First-principles data

Crystal & Case & Functional & Remark & Result \\
\hline
transition state of the gas-phase abstraction Ir(acac)(CO)2 + OH → Ir(CH3C(O)CHC(CH2)O)(CO)2 + H2O & doublet path; acac: acetylacetonate & ωB97X-D3(BJ) & - & imaginary-mode wavenumber (magnitude) 1190 cm⁻¹; length of the additional C-O bond between the two reactants 2.50 Å; bond order (Mayer) of the additional C···O bonding interaction between the reactants 0.13; Hirshfeld partial charge summed over the first reactant's atoms 0.09 e; net spin population on the first reactant fragment 0.37 \\
gas-phase transition state en route from WOCl$_4$ and CH$_3$OH to the addition product W(CH$_3$O)(OH)Cl$_4$ & singlet path & ωB97X-V & - & imaginary-mode wavenumber (magnitude) 1408 cm⁻¹; Hirshfeld partial charge summed over the first reactant's atoms -0.11 e \\
transition state of the gas-phase oxidative addition MoCp2 + SiH2Cl2 → Mo(SiH2Cl)Cp2Cl & singlet path & ωB97X-D3(BJ) & spin-contaminated & imaginary-mode wavenumber (magnitude) 145 cm⁻¹; Hirshfeld partial charge summed over the first reactant's atoms 0.00 e; magnitude of the net spin population on the first reactant's atoms 0.06 \\
transition state of the gas-phase oxidative addition NbCp(CO)3 + H2 → NbH2Cp(CO)3 & singlet path, step 2 of 2 & ωB97X-D3(BJ) & - & imaginary-mode wavenumber (magnitude) 881 cm⁻¹; Hirshfeld partial charge summed over the first reactant's atoms 0.10 e \\
saddle point for gas-phase formation of SiHCl$_2$SiCl$_3$ from SiHCl$_3$ and SiCl$_2$ by insertion & singlet path & ωB97X-D3(BJ) & - & imaginary-mode wavenumber (magnitude) 228 cm⁻¹; Hirshfeld partial charge summed over the first reactant's atoms -0.03 e \\
transition state for the gas-phase silylation reaction SiCl$_4$ + SiH$_2$Cl$_2$ → SiHCl$_2$SiCl$_3$ + HCl & singlet path & ωB97X-D3(BJ) & - & imaginary-mode wavenumber (magnitude) 1061 cm⁻¹; length of the additional Si-H bond between the two reactants 1.69 Å; bond order (Mayer) of the additional Si···H bonding interaction between the reactants 0.30; Hirshfeld partial charge summed over the first reactant's atoms -0.13 e \\
transition state for the gas-phase silylation reaction BCl$_3$ + SiH$_2$Cl$_2$ → BCl$_2$SiHCl$_2$ + HCl & singlet path & ωB97X-D3(BJ) & - & imaginary-mode wavenumber (magnitude) 918 cm⁻¹; length of the additional B-H bond between the two reactants 1.45 Å; bond order (Mayer) of the additional B···H bonding interaction between the reactants 0.21; Hirshfeld partial charge summed over the first reactant's atoms -0.12 e \\
transition state of the gas-phase abstraction Si(CH3)3(N(CH3)2) + OH → Si(CH2)(CH3)2(N(CH3)2) + H2O & doublet path & ωB97X-D3(BJ) & - & imaginary-mode wavenumber (magnitude) 1340 cm⁻¹; Hirshfeld partial charge summed over the first reactant's atoms 0.14 e; net spin population on the first reactant fragment 0.40 \\
transition state for the gas-phase silylation reaction HfI$_4$ + SiH$_4$ → Hf(SiH$_3$)I$_3$ + HI & singlet path & ωB97X-D3(BJ) & - & imaginary-mode wavenumber (magnitude) 582 cm⁻¹; Hirshfeld partial charge summed over the first reactant's atoms 0.08 e \\
transition structure for the gas-phase conversion of Si(CH$_3$)$_3$(OCH$_3$) and Si(NH$_2$)(OSiH$_3$)$_3$ into Si(CH$_3$)$_3$(NH$_2$) and Si(OCH$_3$)(OSiH$_3$)$_3$ & singlet path; second reactant: a molecular model of an amino group on oxide; surface modeled: silicon oxynitride & ωB97X-D3(BJ) & - & imaginary-mode wavenumber (magnitude) 94 cm⁻¹; Hirshfeld partial charge summed over the first reactant's atoms 0.04 e \\
transition state for the gas-phase silylation reaction Al(CH$_3$)$_2$Cl + SiH$_2$Cl$_2$ → Al(SiHCl$_2$)(CH$_3$)$_2$ + HCl & singlet path & ωB97X-D3(BJ) & - & imaginary-mode wavenumber (magnitude) 369 cm⁻¹; Hirshfeld partial charge summed over the first reactant's atoms 0.03 e \\
transition state of the gas-phase silylation Ni(CH2CHCH2)Cp + SiH4 → Ni(SiH3)Cp + CH3CHCH2 & singlet path & ωB97X-D3(BJ) & - & imaginary-mode wavenumber (magnitude) 800 cm⁻¹; length of the additional Ni-H bond between the two reactants 1.43 Å; bond order (Mayer) of the additional Ni···H bonding interaction between the reactants 0.55; length of the additional C-Si bond between the two reactants 2.96 Å; bond order (Mayer) of the additional C···Si bonding interaction between the reactants 0.14; Hirshfeld partial charge summed over the first reactant's atoms 0.03 e \\
the transition state of the gas-phase protolysis Ir(acac)(CO)2 + CH3OH → Ir(CH3O)(CO)2 + Hacac & singlet path; Hacac: acetylacetone (enol), acac: acetylacetonate & ωB97X-D3(BJ) & - & imaginary-mode wavenumber (magnitude) 115 cm⁻¹; length of the additional Ir-H bond between the two reactants 2.24 Å; bond order (Mayer) of the additional Ir···H bonding interaction between the reactants 0.16; Hirshfeld partial charge summed over the first reactant's atoms 0.14 e \\
transition structure for the gas-phase conversion of C$_6$H$_5$NH$_2$ and Si(CH$_3$)(OSiH$_3$)$_3$ into CH$_4$ and Si(OSiH$_3$)$_3$(NHC$_6$H$_5$) & singlet path; second reactant: a molecular model of a methyl; surface modeled: a low-k organosilicate & ωB97X-D3(BJ) & - & imaginary-mode wavenumber (magnitude) 1505 cm⁻¹; length of the additional H-Si bond between the two reactants 1.89 Å; bond order (Mayer) of the additional H···Si bonding interaction between the reactants 0.18; Hirshfeld partial charge summed over the first reactant's atoms 0.23 e \\
TS of Si(CH$_3$)$_3$(OCH$_3$) + Si(OOH)(OSiH$_3$)$_3$ → Si(CH$_3$)$_3$(OOSi(OSiH$_3$)$_3$) + CH$_3$OH (gas phase) & singlet path; second reactant: a molecular model of a hydroperoxide; surface modeled: silica & ωB97X-D3(BJ) & - & imaginary-mode wavenumber (magnitude) 238 cm⁻¹; Hirshfeld partial charge summed over the first reactant's atoms 0.23 e \\
the transition state of the gas-phase reaction HfCp2Cl2 + C6H5OH → Hf(OC6H5)Cp2Cl + HCl & singlet path; second reactant: a molecular model of a phenolic hydroxyl; surface modeled: an oxidised carbon mask, or a resist & ωB97X-D3(BJ) & - & imaginary-mode wavenumber (magnitude) 79 cm⁻¹; Hirshfeld partial charge summed over the first reactant's atoms -0.04 e \\
AlH(CH$_3$)$_2$ + SiH$_2$I$_2$ → Al(CH$_3$)$_2$I + SiH$_3$I ligand-exchange transition state in the gas phase & singlet path & ωB97X-D3(BJ) & - & imaginary-mode wavenumber (magnitude) 203 cm⁻¹; length of the additional Al-Si bond between the two reactants 2.96 Å; bond order (Mayer) of the additional Al···Si bonding interaction between the reactants 0.18; Hirshfeld partial charge summed over the first reactant's atoms 0.01 e \\
MoF$_5$ + SiH$_2$Cl$_2$ → MoClF$_4$ + SiH$_2$ClF ligand-exchange transition state in the gas phase & doublet path & ωB97X-D3(BJ) & - & imaginary-mode wavenumber (magnitude) 177 cm⁻¹; Hirshfeld partial charge summed over the first reactant's atoms 0.00 e; net spin population on the first reactant fragment 0.96 \\
transition state for SiCl(CH$_3$)$_3$ + cyclo[OSiH$_2$OSiH$_2$OSiH$_2$OSiH$_2$] → Si(CH$_3$)$_3$(OSiH$_2$OSiH$_2$OSiH$_2$OSiH$_2$Cl) in the gas phase & singlet path; second reactant: a molecular model of a siloxane ring of four Si; surface modeled: silica & ωB97X-D3(BJ) & - & imaginary-mode wavenumber (magnitude) 102 cm⁻¹; Hirshfeld partial charge summed over the first reactant's atoms -0.08 e \\
the transition state of the gas-phase abstraction SiHCl3 + CH3 → SiCl3 + CH4 & doublet path & ωB97X-D3(BJ) & - & imaginary-mode wavenumber (magnitude) 962 cm⁻¹; Hirshfeld partial charge summed over the first reactant's atoms -0.04 e; net spin population on the first reactant fragment 0.33 \\
the transition state of the gas-phase protolysis Pt(MeCp)(CH3)3 + HI → Pt(MeCp)(CH3)2I + CH4 & singlet path, step 2 of 2 & ωB97X-D3(BJ) & - & imaginary-mode wavenumber (magnitude) 72 cm⁻¹; length of the additional Pt-H bond between the two reactants 1.98 Å; bond order (Mayer) of the additional Pt···H bonding interaction between the reactants 0.18; Hirshfeld partial charge summed over the first reactant's atoms 0.61 e \\
the transition state of the gas-phase protolysis WOCl4 + (CH3)2NNH2 → WO(CH3N(CH3)NH)Cl3 + HCl & singlet path & ωB97X-D3(BJ) & - & imaginary-mode wavenumber (magnitude) 847 cm⁻¹; Hirshfeld partial charge summed over the first reactant's atoms -0.41 e \\
transition state of the gas-phase abstraction Ru(CH2CHCHCH2)(PhEt) + OH → Ru(cyclo[C(CH2CH2)CHCHCHCHCH])(CH2CHCHCH2) + H2O & doublet path; PhEt: ethylbenzene & ωB97X-D3(BJ) & - & imaginary-mode wavenumber (magnitude) 1213 cm⁻¹; Hirshfeld partial charge summed over the first reactant's atoms 0.16 e; net spin population on the first reactant fragment 0.41 \\
transition state of the gas-phase reaction WCl5 + cyclo[NHSiH2NHSiH2] → W(cyclo[NSiH2NHSiH2])Cl4 + HCl & doublet path; second reactant: a molecular model of a silazane ring of two Si; surface modeled: silicon nitride & ωB97X-D3(BJ) & - & imaginary-mode wavenumber (magnitude) 757 cm⁻¹; Hirshfeld partial charge summed over the first reactant's atoms -0.04 e; net spin population on the first reactant fragment 0.99 \\
transition state of the gas-phase abstraction Nb((CH3)3CN)(N(CH3)2)3 + H → Nb(CH3C(CH2)(CH3)N)(N(CH3)2)3 + H2 & doublet path & ωB97X-D3(BJ) & - & imaginary-mode wavenumber (magnitude) 1353 cm⁻¹; Hirshfeld partial charge summed over the first reactant's atoms 0.04 e; net spin population on the first reactant fragment 0.62 \\
the transition state of the gas-phase addition WO2Cl2 + HCl → WO(OH)Cl3 & singlet path & ωB97X-D3(BJ) & - & imaginary-mode wavenumber (magnitude) 1190 cm⁻¹; Hirshfeld partial charge summed over the first reactant's atoms 0.10 e \\
transition structure for the gas-phase conversion of MoOF$_4$ and Si(CH$_3$)(OSiH$_3$)$_3$ into MoO(CH$_3$)F$_3$ and SiF(OSiH$_3$)$_3$ & singlet path; second reactant: a molecular model of a methyl; surface modeled: a low-k organosilicate & ωB97X-V & another of the model's groups binds in the highest saddle, which may lie too low & imaginary-mode wavenumber (magnitude) 185 cm⁻¹; length of the additional Mo-H bond between the two reactants 2.20 Å; bond order (Mayer) of the additional Mo···H bonding interaction between the reactants 0.15; Hirshfeld partial charge summed over the first reactant's atoms 0.05 e \\
transition state for conversion of WOCl$_4$ and HI into WOCl$_3$I and HCl by homogeneous vapor-phase protonolysis & singlet path & ωB97X-D3(BJ) & - & imaginary-mode wavenumber (magnitude) 445 cm⁻¹; Hirshfeld partial charge summed over the first reactant's atoms 0.07 e \\
transition state for the gas-phase silylation reaction MoCl$_5$ + SiHCl$_3$ → Mo(SiCl$_3$)Cl$_4$ + HCl & doublet path & ωB97X-D3(BJ) & - & imaginary-mode wavenumber (magnitude) 606 cm⁻¹; length of the additional Mo-H bond between the two reactants 1.91 Å; bond order (Mayer) of the additional Mo···H bonding interaction between the reactants 0.20; Hirshfeld partial charge summed over the first reactant's atoms -0.09 e; net spin population on the first reactant fragment 1.04 \\
transition state for WF$_6$ + Si(NH$_2$)$_4$ → W(NHSi(NH$_2$)$_3$)F$_5$ + HF in the gas phase & singlet path; second reactant: a molecular model of an amino group; surface modeled: silicon nitride & ωB97X-D3(BJ) & another of the model's groups binds in the highest saddle, which may lie too low & imaginary-mode wavenumber (magnitude) 526 cm⁻¹; length of the additional W-N bond between the two reactants 2.31 Å; bond order (Mayer) of the additional W···N bonding interaction between the reactants 0.52; Hirshfeld partial charge summed over the first reactant's atoms -0.38 e \\
transition state for conversion of Rh(CH$_2$CHCH$_2$)(CO)$_2$ and CH$_3$OH into Rh(CH$_3$O)(CO)$_2$ and CH$_3$CHCH$_2$ by homogeneous vapor-phase protonolysis & singlet path & ωB97X-D3(BJ) & - & imaginary-mode wavenumber (magnitude) 1192 cm⁻¹; Hirshfeld partial charge summed over the first reactant's atoms 0.07 e \\
the transition state of the gas-phase reaction Mo(CO)5 + Si(NH2)4 → MoH(NHSi(NH2)3)(CO)5 & singlet path; second reactant: a molecular model of an amino group; surface modeled: silicon nitride & ωB97X-D3(BJ) & - & imaginary-mode wavenumber (magnitude) 1019 cm⁻¹; length of the additional C-H bond between the two reactants 1.75 Å; bond order (Mayer) of the additional C···H bonding interaction between the reactants 0.18; Hirshfeld partial charge summed over the first reactant's atoms 0.19 e \\